First-principles data

| compound | symmetry | functional | remark | result |
|---|---|---|---|---|
| Zr2PN | P6_3/mmc, hexagonal | r2SCAN | - | color coordinate L* 77; CIELAB red-green coordinate a* 3; CIE b* -1; C*_ab 3 |
| BaLa3 | R-3m, rhombohedral | r2SCAN | - | resistivity × MFP, worst axis 29.4 ×10⁻¹⁶ Ω m² |
| Tl2CaInBr5 | Cmc21 | r²SCAN+rVV10 | - | magnitude of the In quadrupole coupling constant 95.2 MHz; highest zero-field quadrupole resonance frequency of the In nuclei 15.6 MHz |
| Bi2CuO4 | I4/mmm | r²SCAN+U | - | magnitude of the spin contribution to the copper magnetic moment in the presence of SOC 0.57 μ_B |
| MgRh2ZnGa2 | P-3m1, trigonal | r2SCAN | - | magnitude of the Ga quadrupole coupling constant 8.60 MHz; highest zero-field quadrupole resonance frequency of the Ga nuclei 4.30 MHz |
| LaNiBi2 | P4/nmm, tetragonal | r²SCAN+rVV10 | - | La 5d orbital occupancy per atom 2.2; La 4f orbital occupancy per atom 0.2; DOS-weighted average of E − E_F over occupied La 4f states -1.54 eV; Ni 3d orbital occupancy per atom 9.0; DOS-weighted average of E − E_F over occupied Ni 3d states -1.51 eV; Bi 6s orbital occupancy per atom 1.7 |
| Li10Zn4O9 | P4_2/nmc, tetragonal | r2SCAN | - | Zn 3d orbital occupancy per atom 9.9; centroid of the occupied Zn 3d PDOS (E_VBM = 0) -4.45 eV; O 2p orbital occupancy per atom 5.4; centroid of the occupied O 2p PDOS (E_VBM = 0) -1.93 eV |
| IrPdCuGa | F-43m, cubic | r2SCAN | metallic, and in good metals electrons carry most of the heat | Wiedemann–Franz electronic thermal conductivity at 300 K 150 W/m-K; B/G 3.04; longitudinal sound velocity v_L 4.82 km/s; transverse sound velocity 2.31 km/s; average speed of sound 2.59 km/s; Debye temperature θ_D 325 K; minimum lattice thermal conductivity 0.93 W/m-K |
| Zr3PtN | Cmcm, orthorhombic | r2SCAN | - | EFG tensor eigenvalue V_zz for N -0.50 ×10²¹ V/m²; EFG asymmetry (N) 0.28; magnitude of the N quadrupole coupling constant 0.246 MHz; highest zero-field quadrupole resonance frequency of the N nuclei 0.201 MHz |
| Bi2CuTiO6 | P2_1/c, monoclinic | HSE06 | - | calculated band gap 2.93 eV |
| ScZnGa2 | P4/mmm | r2SCAN | - | avg. Im ε_inter for λ from 800 to 2500 nm 20 |
| MoMn2B4 | Immm | r2SCAN | - | V/N 8.5 Å³/atom |
| CeUSbN2 | I4mm, tetragonal | r2SCAN | - | Ce 5d orbital occupancy per atom 1.8; DOS-weighted average of E − E_F over occupied Ce 5d states -3.51 eV; Ce 4f orbital occupancy per atom 1.0; DOS-weighted average of E − E_F over occupied Ce 4f states -1.56 eV; U 6d orbital occupancy per atom 2.0; DOS-weighted average of E − E_F over occupied U 6d states -3.88 eV |
| SiSeS | P21/c | r²SCAN+rVV10 | - | effective hole mass parallel to b 2.0 m_0; effective mass of holes at 34° to the ab-plane normal 2.8 m_0; hole effective mass m_h* at 34° from [100] 3.4 m_0 |
| Ca2LaPt2 | P2_1/m, monoclinic | r2SCAN | - | color coordinate L* 72; CIELAB red-green coordinate a* 4; CIE b* 9; C*_ab 10 |
| YV2Co2 | I4/mmm, tetragonal | r2SCAN | - | EFG tensor eigenvalue V_zz for Co -3.88 ×10²¹ V/m²; EFG asymmetry (Co) 0.00; magnitude of the Co quadrupole coupling constant 39.4 MHz; highest zero-field quadrupole resonance frequency of the Co nuclei 8.45 MHz |